Calculated properties

- AlYN2 (space group C2/m): HSE06 computed energy band gap 2.1 eV
- AuFe2Nb3 (space group P4/mmm): r2SCAN (remark: doubtful: it includes the strain energy of another functional's geometry) formation energy 0.1 eV per atom
- SnHfSr3O7 (space group I4mm): PBEsol effective mass of electrons 0.43 mₑ
- TiMoN2 (space group P4/mmm): optB88-vdW computed energy band gap 0.0 eV
- Mo3Hf2N4 (space group P-3m1): r2SCAN crystal density 11.21 g/cm^3, avg. NN distance rNN 2.173 angstrom, unit-cell edge length a 3.105 angstrom, lattice constant c 12.43 angstrom, d_avg (Mo site to first-shell neighbours) 2.190 angstrom
- ordered BiTa0.5Nb0.5O4 (space group P2/c): PBEsol effective mass of electrons 0.48 mₑ
- SnPdAg2 (space group P21/m), +1.5% shear, axes [010] and [100]: r2SCAN avg. NN distance rNN 2.809 angstrom, shortest center-to-vertex distance in the Pd coordination polyhedron 2.767 angstrom, maximum first-shell bond length around palladium 3.061 angstrom
- HgCdMg4S6 (space group P2/m): PBEsol effective mass of electrons 0.27 mₑ
- PbPdI6 (space group R-3m): r²SCAN-L computed energy band gap 0.0 eV
- In3Al2N2As3 (space group R3m): PBEsol volume per atom 20 Å³/atom
- Mo2Co3Pt2Ni (space group I-4m2): PET-OMat-S (machine-learned potential) bulk elastic modulus 231 GPa
- Cu2Rh5Mn (space group I4/mmm): PBEsol net magnetization 0.2 μ_B/atom